TiPd3 (I4/mmm), (100) surface, 9.7 Å film
functional: EAM (force field)
E_surf: 1.56 J m⁻²

(001)-oriented Ta₂AlO₆ surface (P4₂/mnm), 13.4 Å film
functional: r2SCAN+SOC
work function: 4.82 eV